Computed values

| Formula | Symmetry | Method | Spacing between the uppermost valence band and the next one of like spin [eV] |
|---|---|---|---|
| TaBa5N4F2 | Amm2, No. 38 | r²SCAN | 1.44 |
| SnSb3P4O16 | Pm, No. 6 | r²SCAN | 0.27 |
| OsTlKCl6 | C2, No. 5 | r²SCAN+rVV10 | 0.38 |
| CrON | C2/m, No. 12 | r²SCAN | 0.76 |
| NbI3 | C2/c | r²SCAN+rVV10 | 0.00 |
| PuAuF6 | P-1, No. 2 | r²SCAN | 0.73 |